{"compound": "beta-Ga2O3", "space_group": "C2/m", "system": "Mo-on-Ga substitution, on the Ga site with 6 O neighbours at a mean 2.00 Å, net spin 1 μB at charge +2 and 2 μB at charge +1", "method": "HISS", "remark": "such values missed their lab check", "E_em^vert (e⁻ capture, initial q = +2) [eV]": 1.87, "vertical defect-to-conduction-band transition energy, initial charge +1 [eV]": 4.10}
{"compound": "gas-phase reaction TaCl5(AsH3) → TaCl5 + AsH3", "method": "ωB97M-V//PBE0-D3(BJ)", "remark": "not checked against measurements", "G(products) − G(reactants) at 298 K and 1 bar [kJ mol⁻¹]": 2, "G(products) − G(reactants) at 500 K and 1 bar [kJ mol⁻¹]": -28, "G(products) − G(reactants) at 700 K and 1 bar [kJ mol⁻¹]": -58}
{"compound": "amorphous mixed oxide of indium, gallium and zinc in the atomic proportions 10:1:1", "system": "O atom (bonded to 3 In and 1 Ga; 3.14 Å from the defect) at interstitial H (charge -1; as H on metal; nearest metals In at 1.8 Å, Ga at 2.3 Å, In at 2.9 Å, In at 2.9 Å and In at 3.7 Å)", "method": "LAK on r2SCAN geometries", "remark": "such values missed their lab check; a learned potential made the glass; usually not the lowest form at this charge", "electric quadrupole coupling constant C_Q of the O-17 nucleus [MHz]": 2.63}
{"compound": "Ge-H cleavage, Ge(SiH3)3-H cluster for SiGe, water assisted by NH3, aqueous", "system": "3 further explicit waters, etchant at 1 mol/L, direct path with no adduct", "method": "B3LYP-D4/C-PCM", "remark": "this method missed its lab check; ωB97M-V's barriers for Ge and SiGe are far above those from measured etch rates", "rise in G at 25 °C evaluated between the same two points as the ωB97M-V barrier [kJ mol⁻¹]": 142.5}
{"compound": "amorphous SiO2 surface with 1.4 free OH/nm²", "system": "etch step (*O)SiF3 + HF(g) → *OH + SiF4(g) (HF breaking the last Si-O back bond; once the site has reacted with 2 HF), at the Si that starts bonded to F at 1.56, F at 1.57, F at 1.58 and O at 1.59 Å, whose 1.59 Å bond breaks, 1.45 nm² cell", "method": "r2SCAN+rVV10", "remark": "one patch of a glass that a learned potential made; one site of one small amorphous model; the surface is metastable, as it has a lower form; charges from the smooth valence density", "Bader charge of the reacting O atom at the transition state [e]": -1.56, "Bader charge of the reacting Si atom at the transition state [e]": 3.30, "Bader charge of the reacting F atom at the transition state [e]": -0.78, "Bader charge of the reacting H atom at the transition state [e]": 0.70}
{"compound": "alpha-Al2O3", "space_group": "R-3c", "system": "Ga on Al's site next to Mg on Al's site, charge +2, spin 3/2, about C1 symmetry, nucleus: O with 3 Al at 1.90 to 1.99 Å, 2.69 Å from the atom with the most spin, the lower in isotropic coupling's size of 2 such", "method": "HSE06", "isotropic ¹⁷O HFCC [MHz]": -18.1, "A_dip(¹⁷O) (A∥ = A_iso + 2A_dip) [MHz]": -40.4, "eQV_zz/h at the ¹⁷O nucleus [MHz]": -12.6, "asymmetry of the EFG tensor": 0.14, "∫(ρ↑ − ρ↓) dV over the atom's Voronoi cell [electrons]": 0.800, "s-projected spin magnetization within the atom's PAW sphere [electrons]": 0.013}
{"compound": "HfO2", "space_group": "Pca21", "system": "Si on Hf's site next to Y on Hf's site, charge 0, spin 1/2, about C1 symmetry", "method": "HSE06", "remark": "a lower, rearranged state exists; the electron may be partly the host's own", "total spin-up minus spin-down population of the Hf atoms [electrons]": -0.03, "total spin-up minus spin-down population of the O atoms [electrons]": 1.03, "total spin-up minus spin-down population of the Si atoms [electrons]": 0.00, "total spin-up minus spin-down population of the Y atoms [electrons]": 0.00}
{"compound": "amorphous mixed oxide of indium, gallium and zinc in the atomic proportions 2:1:3", "system": "O atom (bonded to 3 In and 1 Zn; 3.13 Å from the defect) at interstitial H (charge +1; as a hydroxyl; nearest metals Zn at 2.3 Å, Zn at 2.5 Å, Zn at 2.5 Å, Zn at 2.6 Å and Ga at 2.8 Å)", "method": "HSE06 on r2SCAN geometries", "remark": "such values missed their lab check; a learned potential made the glass", "electric quadrupole coupling constant C_Q of the O-17 nucleus [MHz]": 3.96}
{"compound": "the aqueous reaction H3PO4 + Sc(OH)2(OScCl2(H2O))(H2O) → ScCl2(OP(O)(OH)2)(H2O) + Sc(OH)3(H2O)", "system": "undissociated molecules at 1 mol/L in pure water, no explicit solvent", "method": "ωB97M-V/C-PCM//B3LYP-D4", "remark": "checked against only a few measurements", "G(products) − G(reactants) at 25 °C [kJ mol⁻¹]": 11.5}
{"compound": "isolated Mn adatom on Rh(111) under 3% biaxial tensile strain", "method": "PBEsol", "remark": "not checked against measurements", "adatom migration barrier for hopping in the most favorable direction [eV]": 0.166}
{"compound": "Pca2_1 ZrO2 (001) slab in vacuum (6 cation layers)", "system": "polar axis c, with 3 H2O taken up on each face and 1 × (H⁺ taken off on the positive face and H⁺ added on the negative face) per 27 Å² cell", "method": "HSE06 on r2SCAN+rVV10 geometries", "remark": "not checked against measurements; rough, as the bare film leaves this phase", "ΔE per cell for H2O uptake by the bare film (ΔE < 0 is favorable) [eV]": -5.491}
{"compound": "amorphous In-Zn oxide (In:Zn = 1:1)", "system": "Zn atom (bonded to 4 O; 3.47 Å from the defect) at an O vacancy (charge +2; the missing O was bonded to 4 In; nearest metals In at 1.7 Å, In at 2.5 Å, In at 2.7 Å, In at 2.7 Å and Zn at 3.5 Å)", "method": "r2SCAN", "remark": "not checked against measurements; a learned potential made the glass; the structure isn't a minimum in HSE06; without the cell's charged background, about 0.2 eV higher per unit of positive charge; with the core hole its sign may differ", "initial-state chemical shift of the Zn 1s binding energy from its mean in the defect-free film [eV]": -0.12, "ΔE_B(Zn 1s, initial state) with respect to the same site in the defect-free cell [eV]": 0.22}
{"compound": "gas-phase oxidative addition MoHCp(CO)2 + Si2H6 → MoH(SiH3)2Cp(CO)2", "method": "PW6B95-D3(BJ)//ωB97X-D3(BJ)", "remark": "the same calculation in ωB97M-V missed its lab check on transition metals' reaction enthalpies", "enthalpy of reaction at 298 K [kJ mol⁻¹]": -165.7}
{"compound": "beta-Si3N4", "system": "N monovacancy adjacent to a Hf-on-Si substitution, on the N site with 3 Si neighbours at a mean 1.73 Å, net spin 1 μB at charge +2 and 0 μB at charge +1", "method": "HSE06", "remark": "one charge is never the lowest (negative U); one vibration describes it poorly; from an extrapolated curve; such values missed their lab check", "Huang-Rhys parameter for charge state +2, from the relaxed geometry of charge state +1": 44}
{"compound": "HfZrO4", "space_group": "Pc", "system": "Mg-on-Hf substitution adjacent to a C-on-O substitution, polar orthorhombic phase, Hf and Zr in alternate (001) planes, charge +1, spin 1/2, on the O site with 2 Hf and 1 Zr at a mean 2.11 Å, about C1 symmetry, nucleus: O with 1 Mg at 2.03 Å, 2 Zr at 2.15 to 2.17 Å and 1 Hf at 2.22 Å, 3.22 Å from the atom with the most spin", "method": "r2SCAN on HSE06 geometries", "remark": "this charge is never the stable one; in a test radical the isotropic part was over 25% off the all-electron value", "isotropic ¹⁷O HFCC [MHz]": -9.14, "A_dip(¹⁷O) (A∥ = A_iso + 2A_dip) [MHz]": -2.33}
{"compound": "a free-standing (111) film of 6 cation layers cut from polar orthorhombic (Pca21) ZrO2", "system": "polar axis c, with 1 × (OH⁻ added on the positive face and H⁺ added on the negative face), doped with 1 Si for Zr per 46 Å² cell, dopants in the outermost cation layer at the polarization's positive face", "method": "LDA on r2SCAN+rVV10 geometries", "remark": "not checked against measurements; sensitive to the arrangement of H", "E_vac offset change vs. undoped film (P+ face minus P− face) [eV]": 0.30}
{"compound": "amorphous In-Ga oxide (In:Ga = 1:2)", "system": "12 O atoms (those within 4 Å of the defect) at an O vacancy (charge +2; the missing O was bonded to 3 Ga; nearest metals Ga at 1.8 Å, Ga at 2.1 Å, Ga at 2.8 Å, In at 3.1 Å and Ga at 3.5 Å)", "method": "r2SCAN", "remark": "not checked against measurements; a learned potential made the glass; without the cell's charged background, about 0.2 eV higher per unit of positive charge", "mean O 1s binding energy shift in the initial-state approximation, relative to the same atoms without the defect [eV]": 0.14}
{"compound": "product complex of the gas-phase ligand exchange Nb((CH3)3CN)(N(CH3)2)3 + BCl3 → Nb((CH3)3CN)(N(CH3)2)2Cl + BCl2N(CH3)2", "system": "singlet", "method": "PW6B95-D3(BJ)//ωB97X-D3(BJ)", "remark": "not checked against measurements", "H − H(separated reactants) at 298 K [kJ mol⁻¹]": -272.8}
{"compound": "Pt", "space_group": "Fm-3m", "system": "free-standing 1.13 nm thick (111) film, 5 atomic layers, with 7.5 H atoms/nm² adsorbed in an ordered layer on the top face", "method": "PBEsol", "geometry-optimised interlayer separation (layers 1 and 2 from the top) [Å]": 2.316, "geometry-optimised interlayer separation (layers 2 and 3 from the top) [Å]": 2.254, "geometry-optimised interlayer separation (layers 3 and 4 from the top) [Å]": 2.240}
{"compound": "the reaction Ru(cymene)(tmm)* + O* → Ru(CH2C(CH)CH2)(cymene)* + OH* on Ru(0001) precovered with 5.0 O per nm²", "system": "1.59 nm² cell, cymene: p-cymene, tmm: trimethylenemethane", "method": "rev-vdW-DF2", "remark": "this method missed its lab check on clean surfaces' barriers", "activation barrier with respect to the separately adsorbed reactants [eV]": 0.90}
{"compound": "TaB2", "space_group": "P6/mmm", "system": "interstitial Ru (Ru(i)) diffusion", "method": "HSE06 on r2SCAN geometries", "remark": "not checked against measurements; a hybrid on so coarse a k-mesh is unreliable in a metal", "activation energy for migration within the (001) plane [eV]": 4.23}
{"compound": "breakdown of AlH(CH3)2F already adsorbed on Al/Ru-terminated RuAl(110) into AlH(CH3)F* and CH3*", "method": "r2SCAN+rVV10//rev-vdW-DF2", "remark": "the same calculation in rev-vdW-DF2 missed its lab check; the slab's lower magnetic state isn't used", "reaction barrier measured from the adsorbed reactant [eV]": 0.28}
{"compound": "reaction MoH* + H* → Mo* + H2* on Mo/Si-terminated tetragonal MoSi2(110)", "method": "rev-vdW-DF2", "remark": "this method puts whole depositions too far uphill", "reaction energy relative to isolated adsorbed species, without coadsorbate interactions [eV]": 0.17}
{"compound": "initially clean W(110) with 10.6 Cl atoms added per nm²", "system": "recoil ejection of WCl from the surface, kick along the outward normal to the group WCl as a whole, which has 10 W-W bonds to the surface and whose W lies 2.38 Å below the highest atom, 0.85 nm² cell at 0 K, one trajectory after a recoil of 10.86 eV", "method": "r2SCAN molecular dynamics", "force on the WCl group directed back towards the surface at 16.95 fs [eV/Å]": 2.84, "force on the WCl group directed back towards the surface at 35.48 fs [eV/Å]": 3.49, "force on the WCl group directed back towards the surface at 55.93 fs [eV/Å]": 4.32, "force on the WCl group directed back towards the surface at 77.99 fs [eV/Å]": 3.50, "force on the WCl group directed back towards the surface at 106 fs [eV/Å]": 2.46, "force on the WCl group directed back towards the surface at 141.72 fs [eV/Å]": 1.51}